Calculations on CeTiGe (I4/mmm) with r2SCAN yield a max. atomic moment of 1.16 μ_B, a magnetization of 0.51 T, an absolute DOS spin polarization at EF of 66 % and an energy change from FM to the most stable non-FM ordering of 44 meV per magnetic atom.
Calculations on double perovskite Ba2NiWO6 with r2SCAN+U yield a max. atomic moment of 1.73 μ_B, a magnetization of 0.00 T and an energy change from FM to the most stable non-FM ordering of -12 meV per magnetic atom. When Ba2NiWO6 (Fm-3m) is measured, the ordered moment is 2.3 μB (perovskite, for Ni, neutron diffraction).